Simulation summary

formula	symmetry	functional	remark	result
CsSbTe2	#166	r2SCAN+rVV10	-	density 5.45 g/cm3; cohesive energy 2.77 eV atom⁻¹
AlBaBO4	#158	r2SCAN	-	V/N 12.7 Å³/atom
VKBr3	#74	a study of an altermagnet's splitting in HSE06 (with r2SCAN+U+rVV10's k-mesh correction)	from a coarse k-mesh	HSE06-calculated average altermagnetic (AM) splitting of opposite-spin bands 0.009 eV
ZnC2O4	P21/c	HSE06	-	calculated electronic band gap 5.23 eV